DFT results

At the rev-vdW-DF2 level, the reaction cyclo[CH2CHCHCHCHCH]* → C6H6* + H* on Co(0001) shows a C-H distance in the transition state (breaking bond) of 1.39 Å, a magnitude of the transition state's imaginary frequency (rigid slab) of 833 cm-1, a net Bader charge on the adsorbate in the transition state of -0.56 e and a zero-point correction to the forward barrier of -0.15 eV. According to rev-vdW-DF2, CH<sub>3</sub>CH<sub>2</sub>NHCH<sub>3</sub>* → CH<sub>3</sub>NHCH<sub>2</sub>CH<sub>2</sub>* + H* on Ni(111) has a C-H distance in the transition state (breaking bond) of 1.56 Å, a magnitude of the transition state's imaginary frequency (rigid slab) of 803 cm-1, a net Bader charge on the adsorbate in the transition state of -0.04 e and a zero-point correction to the forward barrier of -0.17 eV. According to rev-vdW-DF2, CHF<sub>2</sub>* → CF<sub>2</sub>* + H* on Ir(211) (remark: the saddle is mainly another motion than the bond's breaking) has a C-H distance in the transition state (breaking bond) of 1.16 Å, a magnitude of the transition state's imaginary frequency (rigid slab) of 60 cm-1, a net Bader charge on the adsorbate in the transition state of -0.22 e and a zero-point correction to the forward barrier of -0.04 eV. According to rev-vdW-DF2, CH<sub>2</sub>C(O)CC(C)O* → CHC(O)CC(C)O* + H* on Mo(321) has a C-H distance in the transition state (breaking bond) of 1.54 Å, a magnitude of the transition state's imaginary frequency (rigid slab) of 1066 cm-1, a net Bader charge on the adsorbate in the transition state of -3.18 e and a zero-point correction to the forward barrier of -0.13 eV. According to rev-vdW-DF2, formation of cyclo[CH<sub>2</sub>CH<sub>2</sub>CH<sub>2</sub>CH<sub>2</sub>CH<sub>2</sub>CH<sub>2</sub>CH<sub>2</sub>CH]* and H* from cyclo[CH<sub>2</sub>CH<sub>2</sub>CH<sub>2</sub>CH<sub>2</sub>CH<sub>2</sub>CH<sub>2</sub>CH<sub>2</sub>CH<sub>2</sub>]* on the Ru(0001) facet has a C-H distance in the transition state (breaking bond) of 1.65 Å, a magnitude of the transition state's imaginary frequency (rigid slab) of 869 cm-1, a net Bader charge on the adsorbate in the transition state of -0.13 e and a zero-point correction to the forward barrier of -0.19 eV. According to rev-vdW-DF2, the reaction Ni(acac)* → Ni(CH3C(O)CHC(CH2)O)* + H* on Ni/Si-terminated NiSi(111) (acac: acetylacetonate) (remark: the barrier may be far too high, as the path may not begin at the reactant's lowest pose) has a C-H distance in the transition state (breaking bond) of 1.69 Å, a magnitude of the transition state's imaginary frequency (rigid slab) of 608 cm-1, a net Bader charge on the adsorbate in the transition state of -1.68 e and a zero-point correction to the forward barrier of -0.14 eV. At the rev-vdW-DF2 level, the reaction CH4* → CH3* + H* on Si-terminated Mo5Si3(110) shows a C-H distance in the transition state (breaking bond) of 1.47 Å, a magnitude of the transition state's imaginary frequency (rigid slab) of 933 cm-1, a net Bader charge on the adsorbate in the transition state of -0.29 e and a zero-point correction to the forward barrier of -0.12 eV. At the rev-vdW-DF2 level, cyclo[C(CH<sub>3</sub>)CH<sub>2</sub>CH<sub>2</sub>CH<sub>2</sub>CH]* → cyclo[C(CH<sub>3</sub>)CH<sub>2</sub>CH<sub>2</sub>CHCH]* + H* on Al/Sc-terminated Al<sub>3</sub>Sc(111) shows a C-H distance in the transition state (breaking bond) of 1.55 Å, a magnitude of the transition state's imaginary frequency (rigid slab) of 752 cm-1, a net Bader charge on the adsorbate in the transition state of -1.06 e and a zero-point correction to the forward barrier of -0.18 eV. According to rev-vdW-DF2, splitting of chemisorbed CH<sub>2</sub>CCH<sub>2</sub> into adsorbed CH<sub>2</sub>CCH and a hydrogen adatom on Al-terminated RuAl(100) has a C-H distance in the transition state (breaking bond) of 1.74 Å, a magnitude of the transition state's imaginary frequency (rigid slab) of 857 cm-1, a net Bader charge on the adsorbate in the transition state of -2.42 e and a zero-point correction to the forward barrier of -0.15 eV. According to rev-vdW-DF2, CH<sub>3</sub>C(CH<sub>2</sub>)CH<sub>3</sub>* → CH<sub>3</sub>C(CH)CH<sub>3</sub>* + H* on Rh(111) has a C-H distance in the transition state (breaking bond) of 1.60 Å, a magnitude of the transition state's imaginary frequency (rigid slab) of 802 cm-1, a net Bader charge on the adsorbate in the transition state of -0.14 e and a zero-point correction to the forward barrier of -0.14 eV. At the rev-vdW-DF2 level, dissociation of adsorbed Ni(CH<sub>2</sub>CHCH<sub>2</sub>)<sub>2</sub> into adsorbed Ni(CH<sub>2</sub>CHCH<sub>2</sub>)(CH<sub>2</sub>CHCH) and an adsorbed H atom on Ni-terminated δ-Ni<sub>2</sub>Si(100) (axes b < a < c) shows a C-H distance in the transition state (breaking bond) of 1.81 Å, a magnitude of the transition state's imaginary frequency (rigid slab) of 675 cm-1, a net Bader charge on the adsorbate in the transition state of -0.57 e and a zero-point correction to the forward barrier of -0.14 eV. According to rev-vdW-DF2, the reaction TiCpCl3* → Ti(cyclo[CCHCHCHCH])Cl3* + H* on Si-terminated TiSi(210) (axes b < c < a) (remark: the barrier may be too low, as DFT didn't follow the whole path) has a C-H distance in the transition state (breaking bond) of 1.63 Å, a magnitude of the transition state's imaginary frequency (rigid slab) of 558 cm-1, a net Bader charge on the adsorbate in the transition state of -1.23 e and a zero-point correction to the forward barrier of -0.18 eV. At the rev-vdW-DF2 level, the reaction tmm* → CH2C(CH)CH2* + H* on Si-terminated tetragonal MoSi2(112) (tmm: trimethylenemethane) shows a C-H distance in the transition state (breaking bond) of 1.67 Å, a magnitude of the transition state's imaginary frequency (rigid slab) of 639 cm-1, a net Bader charge on the adsorbate in the transition state of -1.67 e and a zero-point correction to the forward barrier of -0.16 eV. According to rev-vdW-DF2, the decomposition of adsorbed CH<sub>2</sub> to adsorbed CH and adsorbed H on silicon-terminated CoSi<sub>2</sub>(111) with 16.1 preadsorbed silicon atoms per square nanometer (surface cell area 1.12 nm²) has a C-H distance in the transition state (breaking bond) of 1.91 Å, a magnitude of the transition state's imaginary frequency (rigid slab) of 834 cm-1, a net Bader charge on the adsorbate in the transition state of -1.79 e and a zero-point correction to the forward barrier of -0.17 eV. According to rev-vdW-DF2, the reaction Ti(CH3CH(CH3)O)* → Ti(CH3C(CH3)O)* + H* on N/Ti-terminated TiN(100) (remark: the barrier may be too low, as DFT didn't follow the whole path) has a C-H distance in the transition state (breaking bond) of 1.55 Å, a magnitude of the transition state's imaginary frequency (rigid slab) of 925 cm-1, a net Bader charge on the adsorbate in the transition state of 0.08 e and a zero-point correction to the forward barrier of -0.17 eV. At the rev-vdW-DF2 level, the reaction Ir(Me-amd)(CO)2* → Ir(CH3NC(CH3)NCH2)(CO)2* + H* on Al/Ir-terminated IrAl(110) (Me-amd: N,N'-dimethylacetamidinate) shows a C-H distance in the transition state (breaking bond) of 1.79 Å, a magnitude of the transition state's imaginary frequency (rigid slab) of 627 cm-1, a net Bader charge on the adsorbate in the transition state of -0.64 e and a zero-point correction to the forward barrier of -0.20 eV. At the rev-vdW-DF2 level, the formation of CF<sub>3</sub>C(O)CC(CF<sub>3</sub>)O* and H* from an adsorbed hfac ligand on the Cu(111) facet (hfac: hexafluoroacetylacetonate) shows a C-H distance in the transition state (breaking bond) of 1.70 Å, a magnitude of the transition state's imaginary frequency (rigid slab) of 842 cm-1, a net Bader charge on the adsorbate in the transition state of -1.03 e and a zero-point correction to the forward barrier of -0.19 eV.